With r2SCAN+U, we obtain for BeV₂O₆ (C2, No. 5) a bulk modulus B of 19 GPa.
With DFT-PBEsol, we obtain for Pr₂TbTaN₄ (C2/c, No. 15) a bulk modulus B of 181 GPa.